Calculated properties

crystal  symmetry  system  functional  result
TiMoSSe3  Pm  at the lattice parameters of HfTiSSe3  vdW-DF2  N(E) within ~0.2 eV of EF 0.707 states/eV per atom; spin polarization near the Fermi level 27.22 %; largest on-site spin moment 1.187 Bohr magnetons
PdNiV6  Pm-3  -  SCAN  N(E) within ~0.2 eV of EF 1.395 states/eV per atom
Y3IrZn2  P4/mmm  -  r²SCAN  N(E) within ~0.2 eV of EF 0.619 states/eV per atom
Al2Ca6O  Fm-3m  at the lattice parameters of Ca6In2O  AM05  N(E) within ~0.2 eV of EF 1.070 states/eV per atom